Simulation summary

crystal & symmetry & method & result \\
\hline
orthorhombic ZrOsH3 & #63 & r²SCAN & density 10.51 g/cm³; energy above competing phases -2 meV/atom; cohesive energy 4.55 eV/atom; states at Fermi level 0.19 per eV per atom \\
hexagonal Na3BSe3 & #176 & r²SCAN & density 2.93 g/cm³; energy above competing phases 37 meV/atom; cohesive energy 3.36 eV/atom \\
orthorhombic Cs2TlF5 & #63 & r²SCAN & density 4.86 g/cm³; energy above competing phases 35 meV/atom; cohesive energy 3.52 eV/atom \\
rhombohedral CsSb2O3Br & #160 & r²SCAN+rVV10 & density 4.61 g/cm³; energy above competing phases 29 meV/atom; cohesive energy 3.94 eV/atom \\